Task: estimate the r2SCAN result for a (30-31) slab of hexagonal Sc3Sn (P6_3/mmc).
Answer: electron work function 3.57 eV

Q: What does r2SCAN give for a (201) slab of orthorhombic BCo2Fe (Pnma)?
A: The electron work function is 4.69 eV.